{"compound": "rutile TiO2", "space_group": "P42/mnm", "system": "vanadium (V, which isn't a vacancy) on Ti's site, charge -1, spin 1, about D2h symmetry, nucleus: Ti with 6 O at 1.89 to 2.00 Å, 2.92 Å from the atom with the most spin, mean of 2 alike", "method": "hybrid DFT (HSE06)", "remark": "not checked against measurements", "C_Q(⁴⁷Ti) [MHz]": 18.6, "quadrupolar asymmetry parameter η_Q": 0.71}
{"compound": "OH-covered monoclinic HfO2(-111) (2.3 terminal OH nm⁻², 2.3 bridging OH nm⁻²)", "system": "band of the torsion of OH bonded to Hf (mixed with the bend of OH bonded to Hf; motion of the slab's own bonds; one mode per cell) at the reacting site after the step O-H* + O-Hf(OH)3* → (O)2Hf(OH)2* + H2O (earlier: HfCl4 binds at O-H and loses Cl as HCl, then H2O replaces the grafted group's Cl with OH, releasing HCl (three times)), cell covering 1.3 square nanometres", "method": "DFT-PBEsol", "remark": "such values missed their lab check in r2SCAN+rVV10; the product may have lower forms; less sure, as it couples to atoms that were held", "harmonic wavenumber [cm^-1]": 296}
{"compound": "the reaction SiI2N(C(CH3)(NCH3))(CH3)* → SiIN(C(CH3)(NCH3))(CH3)* + I* on Ni/Si-terminated NiSi(010) (axes b < a < c)", "method": "harmonic transition-state theory on rev-vdW-DF2", "remark": "this method missed its lab check on barriers", "log10 of the rate constant of the forward reaction in s⁻¹ at 200 °C": 12.0, "log10 of the rate constant of the forward reaction in s⁻¹ at 300 °C": 12.1, "log10 of the rate constant of the forward reaction in s⁻¹ at 400 °C": 12.1, "lg(k_rev/s⁻¹) at 300 °C, site-normalised, unit coverages": 6.8}
{"compound": "the reaction Rh(CH2CHCHCH2)(Cp)* → Rh(cyclo[CCHCHCHCH])(CH2CHCHCH2)* + H* on Rh(111) precovered with 1.9 (Cp) per nm²", "system": "1.57 nm² cell", "method": "optB88-vdW//rev-vdW-DF2", "remark": "the same calculation in rev-vdW-DF2 missed its lab check on clean surfaces' barriers", "apparent activation barrier, referenced to the gas-phase reactant [eV]": -1.05, "change in transition-state energy from the clean surface, with both energies relative to the gas [eV]": 1.17}
{"compound": "In-Ga-Zn oxide (amorphous, 2:3:1 metal atomic ratio)", "system": "O atom (bonded to 1 In, 1 Ga and 1 Zn; 3.43 Å from the defect) at an O vacancy holding two H (charge 0; as two H on metals; the missing O was bonded to 2 In and 1 Ga; nearest metals Ga at 1.8 Å, In at 2.1 Å, In at 2.5 Å, Ga at 3.0 Å and Zn at 3.0 Å)", "method": "DFT (r2SCAN)", "remark": "such values missed their lab check; a learned potential made the glass", "C_Q (e²qQ/h) of ¹⁷O [MHz]": -5.32, "η_Q": 0.82}
{"compound": "aluminum nitride (AlN)", "system": "Ge_Al-V_Al pair, charge -1, spin 1/2, about Cs symmetry, nucleus: Al with 4 N at 1.87 to 1.91 Å, 1.87 Å from the atom with the most spin", "method": "hybrid DFT (HSE06)", "remark": "the isotropic part lacks core polarization", "²⁷Al principal hyperfine constant A_ii (smallest in magnitude) [MHz]": -26.8, "intermediate-magnitude principal value of the ²⁷Al hyperfine tensor [MHz]": -29.6, "largest-magnitude principal value of the ²⁷Al hyperfine tensor [MHz]": -30.1}
{"compound": "H interstitial adjacent to the In-terminated InP(001)/HfO2 interface", "system": "1.3 Å into the InP from interface 2, the lower cation-terminated (001) face of InP against HfO2, bonded to 1 O at charge +1, bonded to 1 Hf + 1 In at charge -1", "method": "HISS", "remark": "one site in one model; its depth differs with its charge; the same calculation in HSE06 missed its lab check", "effective correlation energy U_eff at charge state 0 [eV]": -2.65}
{"compound": "protolytic elimination of HCl from Ti(CH3O)3Cl + CH3OH to form Ti(CH3O)4 in the gas phase", "method": "transition-state theory with Eckart tunneling on ωB97M-V//ωB97X-D3(BJ)", "remark": "this method missed its lab check on rates", "log10 of the bimolecular rate constant in cm³/(molecule·s) at 100 °C (high-pressure limit)": -16.0, "log10 of the bimolecular rate constant in cm³/(molecule·s) at 200 °C (high-pressure limit)": -15.6, "log10 of the bimolecular rate constant in cm³/(molecule·s) at 300 °C (high-pressure limit)": -15.3, "log10 of the bimolecular rate constant in cm³/(molecule·s) at 400 °C (high-pressure limit)": -15.1}
{"compound": "MFM capacitor at 0 V (ferroelectric: tetragonal P4mm PbZr0.5Ti0.5O3 (001), both electrodes: Pd (001))", "system": "17 cation planes, PbO-terminated, ordered alloy, fcc Pd strained to the film, single domain", "method": "LDA on r2SCAN+rVV10 geometries", "remark": "the same calculation in r2SCAN+rVV10 missed its lab check; an interface reacted; includes any change in the interface's bonding", "Φ_n(P away from electrode) − Φ_n(P toward electrode) [eV]": -0.21}
{"compound": "an extra Al atom in amorphous As2Se3", "system": "charge +1, mean over cells", "method": "HSE06 on r2SCAN geometries", "remark": "the same calculation in r2SCAN missed its lab check; a learned potential made the glass; the guest binds to a flaw of the glass in some cells", "overall barrier to travel 10 Å from the most stable position [eV]": 1.89}
{"compound": "bare Pt(111)", "system": "C atom (bonded to H and 2 C, and to Pt of the surface; one of 3 alike) of intact adsorbed pyridine, coverage 0.94 per nm²", "method": "RPBE ΔSCF on r2SCAN+rVV10 geometries", "remark": "its lab check passed, but had no case like this", "C 1s BE (vs. E_F, one-point calibration to experiment) [eV]": 284.35}
{"compound": "Ga2O3 in the amorphous phase", "system": "Ga atom (bonded to 4 O; to 5 O without the defect; 3.44 Å from the defect) at interstitial H (charge +1; as a hydroxyl; nearest metals Ga at 2.4 Å, Ga at 2.4 Å, Ga at 2.8 Å, Ga at 3.0 Å and Ga at 3.3 Å)", "method": "HSE06 on r2SCAN geometries", "remark": "such values missed their lab check; a learned potential made the glass; the sign means little, as η is near 1", "C_Q(⁷¹Ga) [MHz]": -6.1}
{"compound": "vacancy-compensated Er-doped Hf0.5Zr0.5O2 in the antipolar Pbca structure, 6.25% Er on cation sites, 1.56% V_O on O sites", "system": "0% biaxial strain relative to the polar phase's (001) plane, lowest-energy orientation for this phase, one Hf15Zr15Er2O63 SQS cell", "method": "r2SCAN+rVV10", "mean net Bader charge of Er [e]": 2.20, "mean net Bader charge of Hf [e]": 2.73, "mean net Bader charge of Zr [e]": 2.69, "mean net Bader charge of O [e]": -1.36}
{"compound": "interstitial O in the SiO2/Si(110) interface region", "system": "9.3 Å into the Si from interface 1, bonded to 2 Si at charge 0", "method": "hybrid DFT (HSE06)", "remark": "one site in one model; shallow levels aren't counted", "stable charge state throughout the Si band gap [e]": 0.00}
{"compound": "the gas-phase dissociative electron attachment e⁻ + CrCp(CO)(NO) → Cr(CO)(NO) + Cp⁻", "method": "B2GP-PLYP-D3(BJ)//ωB97X-D3(BJ)", "remark": "not checked against measurements", "thermodynamic threshold (T = 0 K) [eV]": 1.66}
{"compound": "the reaction SiHCl3* → SiHCl2* + Cl* on Si-terminated MnP-type RhSi(011) (axes b < a < c) precovered with 7.6 Cl per nm²", "system": "1.58 nm² cell", "method": "harmonic transition-state theory on optB88-vdW//rev-vdW-DF2", "remark": "the same calculation in rev-vdW-DF2 missed its lab check on clean surfaces' barriers; the layer rearranges into a higher form than its reference, and a lower one may exist; may be too fast, as any rise to the separated fragments isn't counted", "log10 of the rate constant of the forward reaction in s⁻¹ at 200 °C": -11.0, "log10 of the rate constant of the forward reaction in s⁻¹ at 300 °C": -7.0, "log10 of the rate constant of the forward reaction in s⁻¹ at 400 °C": -4.2, "log10 of the reactive sticking probability at 300 °C, assuming no blocking by the layer": -19.3}
{"compound": "silicon (Si)", "space_group": "P6_3/mmc", "system": "2H hexagonal polytype of the diamond structure", "method": "RPBE", "a [Å]": 3.872, "cell length c [Å]": 6.395}
{"compound": "fluorine-passivated wurtzite ZnO(10-10) with 11.9 fluorine atoms per nm²", "system": "ligand transfer F* + SiCl(CH3)3 → Cl* + SiF(CH3)3, which hands Cl to a top Zn atom (originally bonded to 4 F and 1 O), simulation cell with a 1.34 nm² cross-section parallel to the surface", "method": "RPBE//r2SCAN+rVV10", "remark": "r2SCAN+rVV10 missed its lab check on barriers; a more strongly bound state lies off this path; the surface is metastable, as it has a lower form", "overall energy barrier, desorption included (largest energy rise from any state to any later state) [eV]": 1.24}
{"compound": "HfZrO4", "space_group": "Pc", "system": "C on O's site next to Mg on Hf's site, an ordered alloy, in its lowest form at each charge", "method": "hybrid DFT (HSE06)", "remark": "the supercell may bias an open shell's anisotropy; not checked against measurements", "CTL (-1/-2) referenced to the valence band edge, cell volume changed hydrostatically by -1.5% [eV]": 3.713, "CTL (-1/-2) referenced to the valence band edge, cell volume changed hydrostatically by +1.5% [eV]": 3.670, "CTL (-1/-2) referenced to the valence band edge, -2% in-plane biaxial strain on (001) [eV]": 3.752, "Fermi level above E_V at which the stable charge state changes between -1 and -2, at -1% strain under uniaxial stress along [100] [eV]": 3.639, "Fermi level above E_V at which the stable charge state changes between -1 and -2, at +1% strain under uniaxial stress along [100] [eV]": 3.741}
{"compound": "intermediate in the aqueous cleavage of the Ge-Ge bond of GeH-Ge at a corner of a ten-atom cage cut from germanium and capped with H, as on a (111) face (a cluster model of germanium) by OH⁻", "system": "3 further explicit waters, etchant at 1 mol/L, direct path with no adduct; at this point: with the bond broken and a new group on the center", "method": "B3LYP-D4/C-PCM", "distance between the central Ge and the leaving Ge [Å]": 4.786, "length of the new Ge-O bond [Å]": 1.850, "entering group–reaction centre–leaving group bond angle [°]": 90}
{"compound": "α-cristobalite SiO2(101) with 4.9 single silanols per nm²", "system": "loss peak (mostly the O-H stretch of weakly hydrogen-bonded OH bonded to Si) in the infrared difference spectrum (after less before, reacting groups only, field normal to the surface, 20 cm-1 line width) of the step O-MoCl4* + SiH4 → O-MoHCl3* + SiH3Cl (earlier: MoCl5 binds at O-H and loses Cl as HCl), 1.6 nm² cell", "method": "r2SCAN+rVV10", "remark": "not checked against measurements; noisy force constants; the product may have lower forms", "IR intensity loss per cell (equivalent single line of the same peak height) [km/mol]": 150}
{"compound": "vacant O site near the boundary between non-crystalline La2O3 and non-crystalline HfO2", "system": "distance to interface 1 = 2.3 Å, in a-La2O3, La coordination number 4", "method": "hybrid DFT (HSE06)", "remark": "one site in one model; includes a wider rearrangement of the stack; a lower structure may be missing; this method missed its lab check", "effective correlation energy U_eff at charge state +1 [eV]": -0.10}
{"compound": "one Mn atom on free-standing graphene with a four-atom vacancy (one C plus its three nearest neighbours removed) whose 6 rim atoms each carry one H", "system": "at the saddle point for penetration through the sheet", "method": "r2SCAN+rVV10", "perpendicular distance from the mid-plane of the sheet [Å]": 0.61, "q_Bader(Mn) [e]": 1.06, "Hirshfeld-partitioned spin magnetization on Mn [Bohr magnetons]": 4.61, "total spin moment M_tot [Bohr magnetons]": 5, "minimum Mn–H distance [Å]": 2.17}
{"compound": "SiH2Cl adsorbed on a silicon-terminated C54 TiSi2(111) surface already carrying 1.7 C6H6 per square nanometer", "system": "1.82 nm² of surface per periodic cell", "method": "r2SCAN+rVV10//rev-vdW-DF2", "remark": "the same calculation in rev-vdW-DF2 missed its lab check on clean surfaces", "energy of formation from SiH4(g), HCl(g) and H2(g) [eV]": -1.54}